crystal  symmetry  method  result
Sb3TeI7  P3m1  r2SCAN+rVV10  avg. Bader vol. (Sb) 23.8 Å^3; avg. Bader vol. (Te) 41.5 Å^3; avg. Bader vol. (I) 46.0 Å^3
WC-type NbN  P-6m2  DFT (r2SCAN)  avg. Bader vol. (Nb) 11.6 Å^3; avg. Bader vol. (N) 10.2 Å^3